| Compound | Space group | Case | Method | Thermoelectric power at 900 K and a carrier density of 1e+18 cm⁻³ [μV/K] | Thermoelectric power at 900 K and a carrier density of 1e+19 cm⁻³ [μV/K] | Thermoelectric power at 900 K and a carrier density of 1e+20 cm⁻³ [μV/K] | Thermoelectric power at 900 K and a carrier density of 1e+21 cm⁻³ [μV/K] |
|---|---|---|---|---|---|---|---|
| rhombohedral La1 Rb1 S2 | R-3m | conduction-band electrons | HSE06+SOC | -686 | -488 | -292 | -120 |